Computed values

We ran HSE06 on r2SCAN+rVV10 geometries on Sc-doped wurtzite AlN with Sc on 33.3% of cation sites ((0001) film biaxially strained by +1%, one Al32Sc16N48 SQS, P reversal in 48 f.u., lowest path found, path unconstrained) (remark: not checked against measurements) and found that its polarization reversal barrier is 52.5 meV per formula unit.
We ran PBEsol ΔSCF on HSE06 geometries on a Hf atom (bonded to 5 O at 1.94 to 2.19 Å and 1 F at 2.33 Å; bonded to the added F; 1.4 Å into the amorphous HfO2 from the interface) at an O vacancy with added F (charge +1; 0.1 Å into the amorphous HfO2 from the interface) in a stack of amorphous HfO2/amorphous SiO2 heterostructure (remark: atoms' shifts narrowly missed their lab check; one small model of the interface; the frozen core made Hf's shifts 21% too large in test molecules) and found that its Hf 4f chemical shift from the average binding energy in the bulk-like region of the amorphous HfO2 in the absence of the defect is 0.29 eV, its initial-state (IS) core-level shift ΔEIS of Hf 4f, with the mean binding energy inside the defect-free amorphous HfO2 taken as zero is 0.11 eV and its final-state relaxation component of the hafnium 4f photoemission shift from the average line inside the amorphous HfO2 before the defect is introduced is 0.18 eV.
We ran r²SCAN on 1/2[1-10](111) slip in cubic germanium (Ge) (space group Fd-3m) (shuffle-type slip, 2×10²⁰ e⁻/cm³ of free carriers) (remark: not checked against measurements) and found that its γus (normal and lateral relaxation) is 1369 mJ/m² and its fractional slip displacement at the energy maximum, with lateral as well as normal relaxation is 0.5.
When the As_Se defect in cristobalite-like germanium diselenide (space group I-42d) is calculated with DD-RSH-CAM (remark: this method missed its lab check on levels), the ZPL energy for hole capture by the -1 charge state is 1.58 eV, the Franck–Condon relaxation energy on hole trapping by the -1 charge state is 0.28 eV, the avg. phonon energy (h⁺ capture at q = -1) is 30 meV, the lower bound on the Huang–Rhys factor S for hole capture in charge state -1 is 9.1, the classical hole capture barrier from the configuration coordinate diagram (initial charge -1) is 1.54 eV and the vertical emission energy for radiative hole capture by the -1 state is 1.30 eV.
When a Li_Ga-Li_i pair in gallium nitride (GaN) (charge -1, Cs symmetry, local vibrational mode: the 6th highest of 9 found about its light atoms, in a phonon gap) is calculated with r²SCAN (remark: further local modes may be missing), the modal KE fraction (N neighbour, 1.85 Å from defect Li) is 0.49, the E_kin(atom)/E_kin(mode) for the defect Li farther from its nearest N is 0.14, the modal KE fraction (N neighbour, 1.90 Å from defect Li) is 0.11, the mode kinetic energy fraction on the defect Li with the shorter nearest-neighbor Li–N distance is 0.05, the normalised kinetic energy distribution (KED) weight of the Ga atom contributing more to the mode out of 2 nearby is 0.05 and the modal KE fraction (nearby Ga, lower value of 2) is 0.04.
We ran PBE0-D3(BJ)/SMD//B3LYP-D4 on the reaction in water with HF and Ge(OH)3(OGe(OH)3) as reactants and GeF(OH)3 and Ge(OH)4 as products (non-ionized species at 1 mol·L⁻¹ in pure water, solvent not modeled explicitly) (remark: checked against only a few measurements; the continuum hydrates HF too weakly) and found that its ΔG_rxn at 25 °C is -27.7 kJ mol⁻¹.
When an O atom (bonded to 3 In and 2 Zn; 2.60 Å from the defect) at an O vacancy holding two H (charge 0; as two H on metals; the missing O was bonded to 1 In and 3 Zn; nearest metals Zn at 2.1 Å, Zn at 2.1 Å, Zn at 2.3 Å, In at 2.3 Å and Zn at 3.2 Å) in amorphous In-Zn oxide (In:Zn = 1:3) is calculated with r²SCAN (remark: not checked against measurements; a learned potential made the glass; with the core hole its sign may differ), the initial-state O 1s core-level binding energy shift relative to the O average in the defect-free film is -0.05 eV and the O 1s binding energy shift in the initial-state approximation, relative to the same atom without the defect is -0.20 eV.
When the gas-phase dissociative ionization e⁻ + La(vinyl)Cl2 → LaCl2⁺ + C2H3 + 2 e⁻ is calculated with CCSD(T)//ωB97X-D3(BJ) (remark: not checked against measurements), the reaction threshold energy from thermochemistry at 0 K is 9.38 eV.